| formula | space group | theory | remark | result |
|---|---|---|---|---|
| Cu2CoSiO5 | C2/c | r2SCAN+U | - | largest local moment 2.98 μB; magnetization 0.00 T; magnetic energy difference ΔE = E_other − EFM (lowest-energy other order) -35 meV per magnetic atom |
| Ca3IrSi3 | Cmcm | r²SCAN | - | E_f -0.7 eV atom⁻¹ |
| lukkulaisvaaraite (Ag2Pd14Te9) | - | r²SCAN | without scattering by electrons; metallic, and in good metals electrons carry most of the heat; the lattice part leaves out scattering by electrons, so may be too high | κph,a (300 K, r2SCAN BTE) 0.83 W/(m·K); b-axis κl at T = 300 K obtained by solving the BTE with the r²SCAN functional 0.83 W/(m·K); r2SCAN BTE lattice thermal conductivity along c at 300 K 0.77 W/(m·K); κL (avg., isotopically pure, 300 K, r2SCAN-BTE) 0.81 W/(m·K); maximum directional lattice thermal conductivity at 300 K from the Boltzmann transport equation with r2SCAN 0.83 W/(m·K) |
| Hf2Au | I4/mmm | r²SCAN | - | bulk modulus B 144 GPa |
| Y2PtSi | Amm2 | r²SCAN | - | volume per atom 22 Å³/atom |
| ordered Zr0.75Ti0.25O2 | Fmm2 | r²SCAN | - | E_f -3.6 eV atom⁻¹ |
| Sr2Au3Bi | P21/m | r2SCAN+rVV10 | - | crystallographic density Dx 10.35 g/cm³; decomposition energy (negative if stable) 49 meV/atom; cohesive energy 3.69 eV atom⁻¹; D(EF) 0.44 per eV per atom |
| Cs2Te2 | Pbam | HSEsol | - | theoretical bandgap energy 1.8 eV |
| Nd2Zn2Ga3 | Cmcm | r²SCAN | - | bulk modulus B 78 GPa |
| PbHg2O4 | C2/m | HSE06 | - | magnetic moment 0.0 μB/atom |
| OsAs12O20 | I23 | r²SCAN | - | crystallographic density Dx 5.55 g/cm³; decomposition energy (negative if stable) 256 meV/atom; cohesive energy 4.00 eV atom⁻¹ |
| ordered Mg0.75Zn0.25Se | Pmn2_1 | r2SCANh | - | theoretical bandgap energy 3.5 eV |